Calculated properties

At the r2SCAN+rVV10 level, the etch step (*Si)2(*SiH)SiH + H2O(g) → (*Si)(*SiH)SiH(OH) + *SiH (H2O breaking the Si-Si back bond) on Si(100) 2×1 with both atoms of every dimer bearing one H (simulation cell with a 1.18 nm² cross-section parallel to the surface) shows a Si-O separation at the saddle point (bond formed in the reaction) of 1.83 Å, a Si-H separation at the saddle point (bond formed in the reaction) of 1.98 Å, an interatomic O-H distance in the activated complex (bond cleaved by the reaction) of 1.08 Å, a r‡(Si-Si), bond cleaved in the reaction of 3.05 Å and a lower bound on the imaginary frequency of the transition state of 361 cm⁻¹.
According to PBE0-D3(BJ), the gas-phase reaction RuCl2(CO)3 → RuCl(CO)3 + Cl (remark: not checked against measurements) has an enthalpy of reaction at 298 K of 291.7 kJ/mol and a Δ_rS(298 K, 1 bar) of 138 J/(mol K).
At the HISS level, N_O in amorphous In-Ga-Zn-O (In:Ga:Zn = 5:1:6) (O site with d(O–Zn) = 1.99, 2.12 Å and d(O–In) = 2.05, 2.31 Å in the defect-free cell, ε_F at CBM, μ = ½E(N2) and ½E(O2)) (remark: a learned potential made the glass; not checked against measurements, and a related check on crystals missed; a single hole may be bound too weakly; one site in one model) shows a formation energy in charge state 0 of 4.45 eV.
According to DD-PBE0, F_i in a melt-quenched a-InGaZnO4 model, dT/dt = -3 K/ps during the quench (fluoride site in the -1 state, F bound to 2 In (2.12, 2.22 Å), E_F at the CB edge, ref. ½F2) (remark: a learned potential made the glass; not checked against measurements; one site in one model) has a formation energy in charge state -1 of -3.54 eV.